C10H16O2 (Cc) by r2SCAN+rVV10 => elastic constant C46 -1.8 GPa
Mg2CrRh3 (Cmmm) by DFT-r2SCAN (remark: metallic, and in good metals electrons carry most of the heat) => ratio of bulk modulus to shear modulus 1.86, longitudinal wave velocity 5.64 km/s, sound velocity v_T (shear mode) 3.16 km/s, mean acoustic wave velocity 3.51 km/s, characteristic Debye temperature Θ 431 K, minimum lattice contribution to the thermal conductivity 1.1 W/(m·K)